| crystal | system | functional | remark | equilibrium charge state for any Fermi level position in the Ge gap [e] |
|---|---|---|---|---|
| a regular Ge-Ge bond with added 2 H near the interface of GeO2 on Ge(001) (model 2) | 0.0 Å into the Ge from interface 1 | TASK | one site in one model; shallow levels aren't counted; the defect moves or rebonds away from this site | 0.00 |